First-principles data

| compound | space group | case | functional | remark | result |
|---|---|---|---|---|---|
| monoclinic ZrO2 | P21/c | La on Zr's site next to Ti on Zr's site, in its lowest form at each charge | DD-r²SCAN | not checked against measurements | relaxation volume in charge state -2 with the Fermi level at the valence band maximum 13.9 Å3; Ω_rel for q = -2 with EF at the conduction-band minimum 13.3 Å3 |
| α-Al2O3 | R-3c | defect pair of Zn replacing Al and Zr replacing Al (ZnAl–ZrAl), most favourable atomic arrangement for each defect charge | DD-r²SCAN | not checked against measurements | relaxation volume in charge state +1 with the Fermi level at the valence band maximum 16.2 Å3; Ω_rel for q = +1 with EF at the conduction-band minimum 24.3 Å3 |
| sphalerite-type CdTe | - | defect pair of Na replacing Cd and a Cd monovacancy (NaCd–VCd), most favourable atomic arrangement for each defect charge | DFT-r2SCAN | the pair may not be bound; not checked against measurements | relaxation volume in charge state -3 with the Fermi level at the valence band maximum -21.0 Å3; Ω_rel for q = -3 with EF at the conduction-band minimum -59.3 Å3; lower bound over defect orientations of the formation energy change per unit tensile biaxial strain in the (001) plane, charge -3, Fermi level at VBM 33 meV/%; max. slope of formation energy vs. (001) biaxial tensile strain across orientational variants of the defect, q = -3, EF = VBM 39 meV/%; minimum ∂E_form/∂ε over orientations, uniaxial tension along [110] with lateral relaxation, charge state -3, Fermi level at Ev 15 meV/%; maximum strain derivative of the defect formation energy over orientations, uniaxial tension along [110], charge state -3, Fermi level at the VBM 20 meV/% |
| hexagonal La2O3 | - | defect pair of Ge replacing La and Si replacing La (GeLa–SiLa), most favourable atomic arrangement for each defect charge | DD-r²SCAN | not checked against measurements | relaxation volume of the defect with charge 0 -7.9 Å3; rate of change of formation energy with (001) in-plane biaxial tensile strain at charge 0 389 meV/%; dE_f/dε for uniaxial stress ∥ [100] (ε > 0 in tension, q = 0, min. over orientations) 42 meV/%; strain sensitivity of the defect formation energy under [100] uniaxial tensile stress, signed maximum over orientations (q = 0) 91 meV/% |